Simulation summary

(100)-oriented RuZn$_3$ surface in I4/mmm, no. 139, film 7.4 angstroms in thickness
functional: hybrid DFT (HSE06)
DOS within ~0.2 eV of E$_F$: 0.417 states/eV per atom